First-principles data

LaLu$_{2}$ScO$_{6}$ in P3m1 was studied in revPBE (remark: doubtful), where its hole conductivity effective mass (directional harmonic mean) equals 1.510 m_0.
Within GLLB-SC, Al$_{4}$Te$_{2}$SeS in P3m1 is found to have a hole conductivity effective mass (directional harmonic mean) of 0.382 m_0.
In$_{5}$Cl$_{9}$ in R-3c (at p = 3 GPa) was studied in vdW-DF2 (remark: doubtful), where its hole conductivity effective mass (directional harmonic mean) equals 1.901 m_0.
TlAlPAs in R3m was studied in SCAN, where its hole conductivity effective mass (directional harmonic mean) equals 0.089 m_0.
Within DFT (PBE), TaNbO$_{5}$ in Pmc2$_{1}$ (-0.75% [010] uniaxial strain) (remark: doubtful) is found to have a hole conductivity effective mass (directional harmonic mean) of 5.046 m_0.
Within DFT (PBE), γ-WO$_{3}$ ((001) in-plane biaxial strain of +4.5%, no out-of-plane cell relaxation) (remark: doubtful) is found to have a hole conductivity effective mass (directional harmonic mean) of 1.938 m_0.
MgZnSe$_{2}$ in Cm (biaxially strained by -1.6% in the (100) plane) was studied in LAK, where its hole conductivity effective mass (directional harmonic mean) equals 0.508 m_0.
bayerite H$_{3}$AlO$_{3}$ in P2$_{1}$/c (biaxially strained by -3% in the (100) plane) was studied in PBE+D3(BJ), where its hole conductivity effective mass (directional harmonic mean) equals 1.317 m_0, its energy relative to the unstrained structure equals 10.68 meV per atom and its average in-plane stress (σ$_{xx}$ + σ$_{yy}$)/2 (tensile > 0) equals -7.690 GPa.
Within LAK, K$_{2}$SnBr$_{6}$ in P4/mnc is found to have a hole conductivity effective mass (directional harmonic mean) of 1.231 m_0.
CaSrTi$_{2}$O$_{6}$ in Pmm2 was studied in DFT (r2SCAN) (remark: doubtful), where its hole conductivity effective mass (directional harmonic mean) equals 1.339 m_0.
TiGeSiO$_{6}$ in P2 (-2.4% [001] uniaxial strain) was studied in DFT (r2SCAN), where its hole conductivity effective mass (directional harmonic mean) equals 2.405 m_0, its energy relative to the unstrained structure equals 2.362 meV per atom and its uniaxial stress (+ tensile, − compressive) equals -1.802 GPa.
A two-dimensional crystal of WMoSe$_{4}$ (+0.8% in-plane biaxial strain) was studied in DFT (PBE), where its hole conductivity effective mass (directional harmonic mean) equals 0.524 m_0, its energy relative to the unstrained structure equals 1.491 meV per atom and its average in-plane stress σ$_{2D}$ (+ tensile, − compressive) equals 1.071 N/m.
Within DFT (PBEsol), MnSiN2 in Pna21 (+1% biaxial strain in the (010) plane) is found to have a hole conductivity effective mass (directional harmonic mean) of 1.243 m_0, a largest local magnetic moment (spin contribution) of 3.927 μ_B, an energy relative to the unstrained structure of 2.197 meV per atom and an average in-plane stress (σ$_{xx}$ + σ$_{yy}$)/2 (tensile > 0) of 3.464 GPa.
InAlN2 in P3m1 was studied in DFT (PBEsol), where its hole conductivity effective mass (directional harmonic mean) equals 0.400 m_0.
Within DFT (PBE), MgZn$_{3}$O$_{4}$ in Cm (+0.5% [001] uniaxial strain) is found to have a hole conductivity effective mass (directional harmonic mean) of 0.647 m_0, an energy relative to the unstrained structure of 0.110 meV per atom and a uniaxial stress (+ tensile, − compressive) of 0.563 GPa.
Ga$_{3}$AlAs$_{4}$ in I-42m (+3% [100] uniaxial strain) was studied in PBEsol+D3, where its hole conductivity effective mass (directional harmonic mean) equals 0.108 m_0, its energy relative to the unstrained structure equals 4.893 meV per atom and its uniaxial stress (+ tensile, − compressive) equals 2.349 GPa.
Within DFT (PBE), MgO in Fm-3m (-0.75% uniaxial strain along [110]) is found to have a hole conductivity effective mass (directional harmonic mean) of 0.851 m_0, an energy relative to the unstrained structure of 0.570 meV per atom and a uniaxial stress (+ tensile, − compressive) of -2.273 GPa.
Cs2PtC2 in P-3m1 (-2.25% biaxial strain in the (10-10) plane) was studied in AM05 (remark: doubtful), where its hole conductivity effective mass (directional harmonic mean) equals 0.297 m_0.
La2Zr2O7 in Fd-3m (+4.5% uniaxial strain along [001], other dimensions held) was studied in RPBE (remark: doubtful), where its hole conductivity effective mass (directional harmonic mean) equals 0.823 m_0.
Pb$_{2}$HfTiO$_{6}$ in P4mm was studied in DFT (PBE), where its hole conductivity effective mass (directional harmonic mean) equals 0.552 m_0.
WMo3O8 in Pmm2 was studied in DFT (PBEsol), where its hole conductivity effective mass (directional harmonic mean) equals 0.471 m_0.
Ga$_{2}$AlAs$_{3}$ in Cm (-1.5% [100] uniaxial strain, lateral dimensions fixed) was studied in DFT (PBE), where its hole conductivity effective mass (directional harmonic mean) equals 0.102 m_0, its energy relative to the unstrained structure equals 2.171 meV per atom and its uniaxial stress (+ tensile, − compressive) equals -1.920 GPa.
BaCaTi$_{2}$O$_{6}$ in P4/mmm (biaxially strained by +4.5% in the (110) plane) was studied in DFT (PBE) (remark: doubtful), where its hole conductivity effective mass (directional harmonic mean) equals 1.269 m_0.
LiInPI in R3m (on the lattice of LiInPBr) was studied in DFT-LDA, where its hole conductivity effective mass (directional harmonic mean) equals 0.488 m_0.